DFT results

- Si vacancy with added 2 H near the interface of SiO2 on the polar faces of 4H-SiC, 0.7 Å deep in 4H-SiC, interface 1, Si-face (0001) 4H-SiC/SiO2: TASK (remark: one site in one model; the same calculation in HSE06 missed its lab check) (-1/-2) charge transition level above the VBM of 4H-SiC 1.51 eV